With MACE-MPA-0 (machine-learned potential), we obtain for rhombohedral Cu₂LaO₆Y (R32) a highest zone-centre vibration of the computed cell of 520.4 cm⁻¹.
With DFT (PBEsol), we obtain for BaAlGaPo4 (I222) a highest zone-centre vibration of the computed cell of 279.6 cm⁻¹ and an energy of mixing from BaAl2Po4 and BaGa2Po4 in the I422 structure of 1.573 meV/atom.
Calculations on ScCuSi (Cmcm) with PET-OMat-S (machine-learned potential) yield a highest zone-centre vibration of the computed cell of 362.8 cm⁻¹.
With optB88-vdW, we obtain for Pt2SeS (Fmmm) a highest zone-centre vibration of the computed cell of 377.5 cm⁻¹ and an energy of mixing from PtS and PtSe in the P42/mmc structure of 26.63 meV/atom.
Calculations on CuPt-type AgPd with SevenNet-0 (machine-learned potential) yield a highest zone-centre vibration of the computed cell of 167.0 cm⁻¹.
Calculations on cubic Sc₄Si₃ (I-43d) with DFT (PBEsol) yield a highest zone-centre vibration of the computed cell of 339.6 cm⁻¹, a Poisson's ratio (Hill average) of 0.244, a longitudinal speed of sound in a polycrystal of 7.107 km/s, a transverse speed of sound in a polycrystal of 4.135 km/s and an elastic Debye temperature of 512.2 K.
With HSE06+D3, we obtain for monoclinic ordered BeTe₀.₂₅S₀.₇₅ (Pm) a highest zone-centre vibration of the computed cell of 658.3 cm⁻¹ and an energy of mixing from BeTe and BeS in the R-3m structure of 48.28 meV/atom.
With r2SCAN+D3(BJ), we obtain for BeZnSe2 (P-4m2) a highest zone-centre vibration of the computed cell of 522.3 cm⁻¹ and an energy of mixing from ZnSe and BeSe in the F-43m structure of 26.67 meV/atom.